[ωB97X-D3(BJ)] gaseous SiCl(CH2CH3)3: magnitude of the dipole moment = 2.26 D
[r²SCAN-D4//ωB97X-D3(BJ)] gas-phase ion-pair formation e⁻ + WO2(NMe2) → WO2⁻ + NMe2⁺ (rearranged) + e⁻ (remark: not checked against measurements): 0 K thermochemical limit for the reaction = 8.15 eV
[rev-vdW-DF2] bare α-quartz SiO2(0001), closed by siloxane bridges, band of the antisymmetric Si-C stretch of CH3 bonded to Si (mixed with the rock of CH3 bonded to Si; one mode per cell) at the reacting site after the step SiMe3(NMe2) → SiMe3* + NMe2*, 1.4 nm² cell (remark: not checked against measurements; the product may have lower forms): IR intensity per cell from the dynamic dipole normal to the surface = 0.3 km/mol
[DD-PBE0 on HSE06 geometries] C (space group Fd-3m), Be on C's site next to a vacancy of C, charge -2, spin 1, about C3v symmetry, nucleus: C with 4 C at 1.54 to 1.56 Å, 2.47 Å from the atom with the most spin, mean of 3 alike: A_iso(¹³C) = 11.7 MHz, anisotropic ¹³C HFC A_aniso (A∥ = A_iso + 2A_aniso) = 1.67 MHz, net spin within the atom's Voronoi cell = 0.025 electrons
[TASK on r²SCAN geometries] BAs (space group F-43m) doped with 5.7×10²⁰ cm⁻³ O occupying 1.56% of the As sublattice, periodic array of neutral dopants, at the undoped r2SCAN lattice, site symmetry mm2, no spin-orbit coupling (remark: not checked against measurements): theoretical bandgap of the undoped material = 1.579 eV
[HSE06 + transition-state theory with a kT/h prefactor] interfacial Si dangling bond (O₂Si back-bonds) at the Si(111)/SiO2 interface, 1.4 Å into the amorphous SiO2 from interface 1, total charge -1, reaction: Si-H + H in a bond of the channel → bare Si + H2 (remark: one path at one site in one model; the bonds that change differ from those named; a lower spin state wasn't relaxed; this method missed its lab check): log₁₀ of the forward reaction rate (s⁻¹) including zero-point energy at 125 °C = -7.5, log₁₀ of the forward reaction rate (s⁻¹) including zero-point energy at 400 °C = 1.0, log10 k_r (s⁻¹, ZPE-corrected, T = 125 °C) = 9.1, log10 k_r (s⁻¹, ZPE-corrected, T = 400 °C) = 10.9
[B3LYP-D4/C-PCM] hydrolytic Si–N scission by the acid H3O⁺(aq) in a Si(OH)3-NHSiH3 cluster representing silicon nitride, 1 further explicit water, etchant at 1 mol/L, associative path (remark: this method missed its lab check; with so few waters the barrier may be far off; ωB97M-V's Si-N barriers are far below those from measured etch rates): Gibbs free energy increase at 25 °C between the two points that define the ωB97M-V barrier = 33.2 kJ mol⁻¹
[TASK] near-interface In vacancy at HfO2 on In-terminated InAs(001), 3.5 Å into the InAs from interface 2, the lower cation-terminated (001) face of InAs against HfO2, at a site bonded to 4 As (remark: one site in one model; the defect moves or rebonds away from this site; not converged with the cell's size; the same calculation in HSE06 missed its lab check): +1/-1 trap level above the InAs valence band edge = 0.49 eV
[r²SCAN+rVV10] clean (0001) surface of ruthenium, band of the bend of CH bonded to two C, Pt and Ru (the 7th highest in wavenumber of 8 such; 2 modes per cell) at the reacting site after the step Pt(MeCp)Me3 → C9H15Pt* + H* (Pt(MeCp)Me3 dissociates at a C-H bond of the ring's methyl), 1.0 nm² cell (remark: such values missed their lab check in r2SCAN+rVV10; the product may have lower forms): minimum harmonic wavenumber among the band's modes = 749 cm⁻¹, highest harmonic frequency in the band = 756 cm⁻¹
[HSE06 hybrid DFT] amorphous ZrO2 on amorphous Al2O3, O atom (bonded to 3 Zr at 2.02 to 2.12 Å; 2.7 Å from the defect's centre; 4.3 Å into the amorphous ZrO2 from the interface) at an O vacancy (charge +1; spin moment 1 μB; 5.6 Å into the amorphous ZrO2 from the interface) in a stack (remark: one small model of the interface; includes a wider rearrangement of the stack): net charge on O from ground-state IAO population analysis = -0.76 e
[rev-vdW-DF2//r²SCAN+rVV10] NMe3 adsorbed on bare monoclinic HfO2(-111), coverage 0.76 per nm², intact: adsorbate binding energy E_b (more negative = stronger binding) = -1.29 eV
[PW6B95-D3(BJ)//ωB97X-D3(BJ)] ligand-exchange intermediate for TaH(CH3O)4(g) + BH3(g) → TaH2(CH3O)3(g) + BH2OCH3(g), singlet, with both the old and the new bonds (remark: not checked against measurements): ΔH(298 K) relative to separated reactants = -137.4 kJ mol⁻¹
[GGA-PBEsol] Ta substituting for Ru at the coincidence interface of RuAl(110) with Ti-terminated TiN(111), one solute atom per 1.64 nm², matched at 13:21 surface cells, rotated by 11.3°, TiN strained by 1.7% and -1.2% (remark: the same calculation in r2SCAN missed its lab check; an idealized interface, with no sites tried inside the TiN; the conductor would break within itself first): Rice-Wang change in work of separation per solute atom, solute on the RuAl fracture surface (negative if embrittling) = -1.07 eV
[r2SCAN meta-GGA] amorphous phase of In-Ga-Zn-O with 3:1:1 cation stoichiometry, In atom (bonded to 5 O; 3.32 Å from the defect) at interstitial H (charge +1; as a hydroxyl; nearest metals In at 2.6 Å, Ga at 2.7 Å, In at 2.7 Å, In at 2.9 Å and In at 3.0 Å) (remark: not checked against measurements; a learned potential made the glass; without the cell's charged background, about 0.2 eV higher per unit of positive charge; with the core hole its sign may differ): initial-state In 1s binding energy relative to the average for indium in the defect-free film = 0.46 eV, initial-state In 1s core-level binding energy shift relative to the same atom in the defect-free structure = 0.29 eV
[ωB97M-V/SMD//B3LYP-D4 with no outer waters] [Hf(C9H6NO)(OH)(H2O)5]2+ in water, dodecahedral, singlet, ligand bound by 1 phenolic O and 1 ring N; ligand, in any protonation state: 8-hydroxyquinolinate: IAO partial charge of Hf = 1.73 e, intrinsic atomic orbital charge on the 8-hydroxyquinolinate ligand = -0.31 e, mean IAO charge of the aqua ligands = 0.20 e, partial charge on the hydroxide ligand from intrinsic atomic orbital analysis = -0.44 e, IAO charge on the most positive H = 0.446 e
[PBEsol on r²SCAN geometries] Al3Ru2 (space group I4/mmm), lithium diffusing by the vacancy mechanism, on Al's site, paired with a vacancy of Al (remark: not checked against measurements; an upper bound; activation energies built on it missed their lab check): migration barrier within the (001) plane = 0.80 eV, upper bound on the migration barrier for three-dimensional diffusion = 2.66 eV, E_saddle,max (solute hops) − E_min (solute–vacancy pair) = 0.28 eV